crystal & symmetry & system & theory & remark & result & observed \\
\hline
trigonal Ga2AlP2As & P3m1 & - & GFN1-xTB (tight binding) & - & single-crystal elastic constant C44 31.58 GPa; ν_VRH 0.269; estimated Vickers hardness (empirical correlation) 5.377 GPa; speed of sound (longitudinal, polycrystalline) 5.493 km s⁻¹; polycrystalline shear wave velocity 3.087 km s⁻¹; elastic Debye temperature θ_D 362.4 K & - \\
cubic cadmium fluoride & - & - & DFT-PBE & - & ε_s 9.8 & static permittivity 8.3 (fluorite) \\
zinc-blende SiGe & F-43m & - & GFN1-xTB (tight binding) & - & structural energy difference relative to the Pmma form 14.71 meV atom⁻¹ & - \\
Hf2P2S & P-3m1 & - & PET-OMAD-S+D3(BJ) (machine-learned potential) & doubtful: it relaxed to a cell whose proportions differ from the given one's by over 8% & atomic volume 16.4 Å3/atom & - \\
tetragonal ordered Si0.5Ge2.5N4 & I-4 & biaxially strained by +1.5% in the (001) plane, cell otherwise fixed & DFT-PBEsol & - & average nearest-neighbor distance 1.829 Å; smallest first-neighbour distance of germanium 1.857 Å; longest Ge–X distance (X = first-shell neighbor) 1.891 Å & - \\
Cd2ZnS3 & Imm2 & at 1.5 GPa & HSE06@PBE & - & theoretical E_g 2.24 eV & - \\
Ir2Pd4Ge2Si & Pm & - & DFT-PBE & - & ρ 11.85 g/cm^3; average nearest-neighbor distance 2.435 Å; a 6.123 Å; lattice parameter b 3.807 Å; lattice parameter c 6.397 Å; lattice angle β of the conventional cell 112.5 ° & - \\
gamma-lithium arsenate & - & -1.5% equibiaxial strain in (001) & DFT-PBE & doubtful: the differences between the cells may be largely numerical noise or rounding & electron effective mass 0.63 m_e & - \\
trigonal InGaAlAs3 & P3m1 & - & DFT-PBE & - & minimum optical phonon frequency ω_min at the Γ point (imaginary modes negative) 50.24 cm^-1 & - \\
orthorhombic PdPtGe2 & Pmn21 & - & MACE-MPA-0 (machine-learned potential) & - & atomic volume 16.6 Å3/atom & - \\
orthorhombic Ga2AlP3 & Imm2 & - & DFT (LDA) & - & theoretical smallest valence-to-conduction band gap at the same k-point 1.875 eV & - \\
orthorhombic ordered Sn0.5Si0.5Ge2Pb & Amm2 & - & DFT-PBEsol & doubtful: the average over energy may be far from the value at the Fermi level itself, and can even change the other way & DOS near E_F (about ±0.2 eV) 0.103 states/eV per atom & - \\
orthorhombic TiW2NbSi4 & Pmm2 & +2.4% [100] uniaxial strain & PET-OMat-S (machine-learned potential) & - & atomic volume 15.4 Å3/atom & - \\
monoclinic Si2GeO6 & C2 & +0.75% equibiaxial strain in (001) & revPBE+D3(BJ) & - & electron effective mass 0.56 m_e & - \\
TiSi3C4 & P3m1 & - & MACE-MPA-0 (machine-learned potential) & - & single-crystal elastic constant C44 57.57 GPa; ν_VRH 0.295; speed of sound (longitudinal, polycrystalline) 9.944 km s⁻¹; polycrystalline shear wave velocity 5.357 km s⁻¹; elastic Debye temperature θ_D 794.4 K & - \\
hexagonal tin nitride & P63/m & under an applied pressure of 20 GPa & DFT-PBEsol & - & atomic volume 14.5 Å3/atom & - \\